Calculated properties

When interstitial F in amorphous Ta2O5 (mean over sites, Fermi level at the valence band's top, against F2 molecules) is calculated with r2SCAN (remark: the same calculation in HSE06 failed its lab check; a learned potential made the glass), the formation energy (charge 0) is -0.91 eV and the formation energy (charge -1) is -0.67 eV.
When melt-quenched amorphous Sn-Ge-In-O (cation ratio Sn:Ge:In = 47:30:23) is calculated with r²SCAN with HSE06's shift (remark: a learned potential made the glass), the calculated Tauc gap is 2.560 eV and the refractive index at 633 nm is 2.005.
When melt-quenched amorphous Ge-Se-Sb (36 at.% Se and 20 at.% Sb, balance Ge) is calculated with r²SCAN+rVV10 (remark: a learned potential made the glass; this method failed its lab check; its conductivities tend to be low), the Allen-Feldman thermal conductivity (100 K) is 0.168 W/(m K), the Allen-Feldman thermal conductivity (150 K) is 0.179 W/(m K), the Allen-Feldman thermal conductivity (200 K) is 0.183 W/(m K), the Allen-Feldman thermal conductivity (250 K) is 0.186 W/(m K), the Allen-Feldman thermal conductivity (400 K) is 0.188 W/(m K) and the Allen-Feldman thermal conductivity (500 K) is 0.189 W/(m K).
When melt-quenched amorphous Si-P-O (cation ratio Si:P = 71:29) is calculated with r²SCAN+rVV10 (remark: a learned potential made the glass; this method failed its lab check; its conductivities tend to be low), the Allen-Feldman thermal conductivity (100 K) is 0.384 W/(m K), the Allen-Feldman thermal conductivity (150 K) is 0.535 W/(m K), the Allen-Feldman thermal conductivity (200 K) is 0.643 W/(m K), the Allen-Feldman thermal conductivity (250 K) is 0.722 W/(m K), the Allen-Feldman thermal conductivity (400 K) is 0.868 W/(m K) and the Allen-Feldman thermal conductivity (500 K) is 0.923 W/(m K).